Calculated properties

At the PBE0-D3(BJ) level, the gas-phase reaction Bi(SH)3 → Bi(SH)2 + SH shows a Bi-S distance to the leaving ligand in the reactant of 2.518 Å, a total Wiberg-Mayer bond order to the leaving ligand of 0.92, a relaxed force constant of the bond that breaks of 160 N/m, a Bader charge on the leaving ligand in the reactant of -0.40 e and an electronic dissociation energy to unrelaxed fragments of 249 kJ/mol.